Formula	Space group	Case	Functional	Remark	Surface energy [J/m²]
La2ZnCrO6 (11-20)	R-3	slab thickness = 8.3 Å	HSE06	doubtful: it includes the strain energy of another functional's geometry	0.88
Cu2HfS3 (100)	P21/m	slab thickness = 18.1 Å	HSE06	-	0.26
Ag6ZnSn2 (110)	Immm	slab thickness = 11.4 Å	r²SCAN	-	0.49
Cd2SnS2Se (11-20)	P3m1	slab thickness = 5.9 Å	r²SCAN+D3(BJ)	-	0.74
Ni6BSn2 (111)	Fm-3m	slab thickness = 4.3 Å	PBEsol	-	1.52
In4GaAs5 (11-20)	R3m	slab thickness = 8.5 Å	LAK	doubtful: it includes the strain energy of another functional's geometry	0.55
V11Fe (001)	Immm	slab thickness = 12.4 Å	HISS	doubtful: it includes the strain energy of another functional's geometry	2.88
SrCaCr2O8 (100)	I-4m2	slab thickness = 7.4 Å	PBEsol+U	doubtful: it includes the strain energy of another functional's geometry	0.32
Ti4AuC2Sb	P-6m2	(11-20) surface, 7.8 Å film	HSE06	doubtful: it includes the strain energy of another functional's geometry	1.85
tetragonal scheelite BVO (101)	-	slab thickness = 9.3 Å	HISS	doubtful: it includes the strain energy of another functional's geometry	0.23
Hf2Ta2CN3 (11-20)	P-3m1	slab thickness = 7.7 Å	PBEsol	-	3.09
Pt2AgZn2 (101)	P4/mbm	slab thickness = 10.5 Å	r²SCAN	-	1.60